PBE run on ScRh₃Co₃P₄ (#187) finished: net magnetic moment = 0.0 μB per atom
PBE+D3(BJ) run on WMo₃S₃Se₅ (#156), -3.6% equibiaxial strain in (0001), other strain components zero finished: energy relative to the unstrained cell = 42.30 meV/atom, mean in-plane stress, positive in tension = -10.56 GPa
vdW-DF-cx run on TaWS2Se2 (P3m1), -2.4% biaxial strain in the (0001) plane, other dimensions held finished: theoretical band gap = 0.0 eV
PBEsol run on Sn₂SiGeS₈ (#47) finished: volume = 21 Å³ per atom